Compound  Symmetry  Case  Theory  d_max from Ti to its first coordination shell [Å]  Volume change [%]
orthorhombic ZrTiSi2  Pmmm  at 16 gigapascals  r2SCAN  2.815  -10.07